DFT results

According to r²SCAN, CdHfF$_{6}$ (No. 148) has a formation energy of -3.46 eV per atom. At the HSE level, Na$_{5}$Li$_{4}$Ta$_{3}$S$_{12}$ (No. 121) shows a formation energy of -1.27 eV per atom. At the r²SCAN level, ReAsO6 (R-3) shows a formation energy of -1.35 eV per atom. At the r2SCAN+rVV10 level, In2O2IBr (Pmm2) shows a formation energy of -1.40 eV per atom.